{"compound": "GeSiO4", "space_group": "I4_1md, No. 109", "system": "-1.5% biaxial strain in the (001) plane", "method": "rigid-ion Morse (force field)", "V/N [A^3/atom]": 8.7}
{"compound": "CdCoOS", "space_group": "P4/nmm, No. 129", "method": "GGA-PBEsol", "optical reflectivity at a wavelength of 589 nm [%]": 35.02, "n(589 nm)": 1.732, "extinction coefficient at 589 nm": 1.788, "n(193 nm)": 1.700, "extinction coefficient at 193 nm": 1.265}